Calculated properties

PBE gives CrAu₄(1 1 0) (space group I4/m) (4.6 Å slab) an electron work function of 5.08 eV.

RPBE predicts that VPtSi(1 1 0) (space group F-43m) (8.2 Å slab) has an electron work function of 4.15 eV.

PBE predicts that VS(0 0 1) (space group Pnma) (11.4 Å slab) has an electron work function of 4.44 eV.

RPBE predicts that PtAu₃(0 1 0) (space group C2/m) (5.7 Å slab) has an electron work function of 4.69 eV.